Rh(Me-amd)(CO)2 adsorbed on Rh(111) precovered with 5.7 NH per nm², 1.57 nm² cell, Me-amd: N,N'-dimethylacetamidinate; optB88-vdW//rev-vdW-DF2 (remark: the same calculation in rev-vdW-DF2 missed its lab check on clean surfaces); binding energy to the surface (negative if bound) -2.40 eV
N<sub>2</sub> adsorbed on Mo(321) with a precoverage of 12.6 NH nm⁻², 1.11 nm² of surface per periodic cell; RPBE//rev-vdW-DF2 (remark: the same calculation in rev-vdW-DF2 missed its lab check on clean surfaces); binding energy to the surface (negative if bound) -0.28 eV; ΔΔE_ads vs. clean surface (positive = weaker binding) 0.72 eV
Hf(NMe2)4 adsorbed on GaN(0001), with three Cl for every four top Ga atoms, coverage 0.95 per nm², intact; rev-vdW-DF2//r2SCAN+rVV10 (remark: not checked against measurements; the gap nearly closes, so it's sensitive to the cell and method; the slab has an unscreened polarization field); ΔE<sub>ads</sub> (negative means binding) -0.68 eV